| compound | space group | case | functional | remark | result |
|---|---|---|---|---|---|
| ZrPdIn2 intermetallic | P4/mmm | Sn-on-In substitution (Sn_In), substituted fraction x = 1/16 | r²SCAN | - | lattice constant a 3.221 Å; unit cell dimension c 7.580 Å; mean dopant–neighbour distance over the 13 closest atoms 3.073 Å; relative change in volume per atom 0.052 % |
| VInF3 | C2/m | (110) surface, 11.1 Å film | GGA-PBEsol | - | work function φ 3.7 eV |
| ordered Ge0.5Si3Sn0.5C3 | Cm | neutral Sn interstitial (Sn_i), 28-site supercell, all Δμ = 0 relative to the elemental phases | r²SCAN | - | formation energy 9.9 eV |
| SrPdBi2O6 | R3 | - | r²SCAN | - | lattice constant a 5.916 Å; unit cell dimension c 14.81 Å |
| Co2HfSi2 | I4/mmm | Ir substituting for Hf, 1 in 5 | r²SCAN | - | DOS near E_F (about ±0.4 eV) 0.501 states/eV per atom |
| Hf3N4 (hafnium nitride) | C2/m | (001) surface, 10.8 Å slab | r²SCAN | - | ionization potential (IP) 5.5 eV |
| SnCd2S2Se | P3m1 | As-on-Se substitution (As_Se), substituted fraction x = 1/4 | HSE | doubtful: it includes the strain energy of another functional's geometry | substitution energy 1.3 eV |
| ScFe4Al8 intermetallic | I4/mmm | neutral Al vacancy (V_Al) (14-fold site), supercell of 26 atoms | DFT-LDA | - | DOS near E_F (about ±0.4 eV) 0.690 states/eV per atom; DOS spin polarization near E_F -25.84 %; total spin magnetic moment of the cell 10.08 μB; max. atomic spin moment m_s 1.405 μB |